{"compound": "HfO2", "space_group": "Pca21", "system": "interstitial H next to interstitial H, charge +1, spin 1/2, about C1 symmetry, nucleus: O with 4 Hf at 2.12 to 2.21 Å, 2.55 Å from the atom with the most spin", "method": "r²SCAN on HSE06 geometries", "remark": "this charge is never the stable one; the electron may be partly the host's own", "¹⁷O quadrupolar coupling constant CQ [MHz]": -1.38, "atomic spin population (Voronoi partitioning) [electrons]": 0.039}
{"compound": "titanium mononitride (TiN)", "space_group": "Fm-3m, #225", "system": "(311) facet, 15.3 Å slab, with a stepped cut in a cell of 5.18 × 5.98 Å at 107°, for the outermost N atom", "method": "r2SCAN meta-GGA", "remark": "r2SCAN probably overstates the clean faces' magnetism", "Bader effective charge Q [e]": -1.48, "minimum N-Ti distance [Å]": 1.915}
{"compound": "Ni_4 cluster on graphene", "system": "no chemical reaction with the support", "method": "DFT (PBEsol)", "remark": "the same calculation in r2SCAN+rVV10 missed its lab check", "energy of the heaped or upright form less the flat-lying form [eV]": -0.79}
{"compound": "amorphous Al2O3 with 7.2 OH per nm²", "system": "reaction MoF6 → MoF5* + F* at a full inhibitor layer of butylphosphonic acid (bound by BuPO3H2 + OH* → PC4H10O3* + H2O; 5.4 per nm²), less one molecule per cell,, 1.11 nm² cell", "method": "r²SCAN+rVV10", "remark": "not checked against measurements; a higher saddle may lie on the way; an unconfirmed saddle; one patch of a glass that a learned potential made; the reference layer relaxed to a lower form; the slab has a lower form", "ΔE‡ relative to the separated reactants [eV]": 0.03, "Ea from the adsorbed state [eV]": 1.01, "increase in TS energy caused by the inhibitor, relative to the uninhibited surface, each at its best site [eV]": 1.83}
{"compound": "Mo(110) with its terrace covered by 3.6 Cl per nm²", "system": "etch step *MoCl2 + *Cl → MoCl3(g) (the Mo is an adatom, and takes Cl from the terrace), 1.12 nm² surface cell", "method": "r²SCAN+rVV10", "remark": "not checked against measurements; a higher saddle may lie on the way; other bonds change too", "activation energy [eV]": 1.21, "activation energy of the reverse reaction, measured from the adsorbed products [eV]": 0.11}
{"compound": "gaseous Al(tBu)Cl2", "system": "name: (tert-butyl)dichloroaluminium", "method": "binary-encounter-Bethe (BEB) theory on Hartree-Fock orbitals with an ωB97M-V threshold", "remark": "not checked against measurements", "total EI cross section (70 eV) [Å²]": 19.1, "total EI cross section (100 eV) [Å²]": 18.4, "total EI cross section (200 eV) [Å²]": 14.3, "total EI cross section (500 eV) [Å²]": 8.27, "total EI cross section (1000 eV) [Å²]": 4.97}
{"compound": "gaseous CrCp", "system": "name: (cyclopentadienyl)chromium", "method": "B2GP-PLYP-D3(BJ)//ωB97X-D3(BJ)", "vertical ionisation energy (VIE) [eV]": 6.44}
{"compound": "reaction Co(Cp)* → Co* + (Cp)* on Co/Si-terminated CoSi(100)", "method": "r²SCAN+rVV10//rev-vdW-DF2", "remark": "the same calculation in rev-vdW-DF2 missed its lab check; the energy of spin polarization is rev-vdW-DF2's; may be too high, as its change with spin is borrowed; a much lower path may exist; DFT didn't follow the whole path; the slab's lower magnetic state isn't used", "activation barrier relative to the adsorbed reactant [eV]": 2.58}
{"compound": "amorphous InGaZnO4", "system": "O atom (bonded to 2 Ga and 1 Zn; 3.55 Å from the defect) at an O vacancy holding one H (charge +1; as H on metal; the missing O was bonded to 1 Ga and 2 Zn; nearest metals Zn at 1.9 Å, Zn at 2.1 Å, Ga at 2.1 Å, Zn at 2.8 Å and In at 3.3 Å)", "method": "r2SCAN meta-GGA", "remark": "not checked against measurements; a learned potential made the glass; includes a lasting rearrangement of the glass; without the cell's charged background, about 0.2 eV higher per unit of positive charge; with the core hole its sign may differ", "initial-state O 1s core-level shift (CLS) from the mean O binding energy in the defect-free film [eV]": 0.08, "O 1s binding energy shift without final-state effects, relative to the same atom in the absence of the defect [eV]": 0.06}
{"compound": "amorphous SiO2 surface bearing 4.1 OH groups per nm²", "system": "inhibitor layer of 2,2,6,6-tetramethyl-3,5-heptanedione (enol) (bound by Hthd + OH* → C11H19O2* + H2O), 1.45 nm² supercell", "method": "r²SCAN+rVV10", "remark": "this method missed its lab check on layers' densities and losses; one patch of a glass that a learned potential made; the full layer is unfavourable at 200 °C and 100 Pa; the slab has a lower form", "θ_sat, until sites run out or further molecules gain over 0.6 eV less than the first [molecules per nm²]": 1.4}
{"compound": "epitaxial Pd strained to the in-plane lattice of Au(110)", "method": "r²SCAN+rVV10", "lattice mismatch strain with respect to the film's own fcc (110) (positive for a film in tension) [%]": 5.4}
{"compound": "F atom loss from gas-phase MoSF⁻ to give MoS⁻", "method": "ωB97M-V//ωB97X-D3(BJ)", "remark": "not checked against measurements; a ground state's spin is unsure", "dissociation energy at 0 K [eV]": 5.82}
{"compound": "gas-phase ligand exchange MoH2Cp2 + SiH2I2 → MoHCp2I + SiH3I", "method": "ωB97M-V//ωB97X-D3(BJ)", "remark": "not checked against measurements; part of the path wasn't followed, so the barrier may be higher", "activation enthalpy at 298 K relative to the separated reactants on the singlet surface [kJ/mol]": 91.7}
{"compound": "tantalum hemicarbide (Ta2C)", "space_group": "P-3m1, #164", "system": "aluminum impurity atoms dissolved, chemical potentials bounded by the elemental phases or spontaneous vacancy formation, competing compounds not considered", "method": "optB86b-vdW on r²SCAN geometries", "remark": "not checked against measurements", "equilibrium interstitial diffusion activation energy Q in the Ta-rich limit, measured from its lowest-energy site [eV]": 6.94, "equilibrium interstitial diffusion activation energy Q in the C-rich limit, measured from its lowest-energy site [eV]": 7.94}
{"compound": "beta-silicon nitride", "system": "Mn substituting for Si, defect conc. 1E20/cm3, q = -2, 5 unpaired e⁻, directional avg., excl. free-carrier scattering", "method": "PBEsol (partly with r²SCAN force constants) + T-matrix and Boltzmann transport", "remark": "the same calculation in r2SCAN missed its lab check on dopants that give free carriers; the defect's scattering is probably a little low; leaves out scattering by the defect's spin or reorientation; may not be converged in the phonon mesh; this method makes the pure crystal's conductivity far too high", "lattice thermal conductivity at room temperature with defect scattering from force-constant changes only [W/m-K]": 72.9}
{"compound": "Al(CH3)2Cl + OH → Al(CH2)(CH3)Cl + H2O (abstraction, gas phase)", "method": "PW6B95-D3(BJ)//ωB97X-D3(BJ)", "remark": "the same calculation in ωB97M-V missed its lab check on activation energies; the saddle lies below the separated products", "ΔH‡(298 K) relative to separated reactants on the doublet surface [kJ/mol]": -104.9}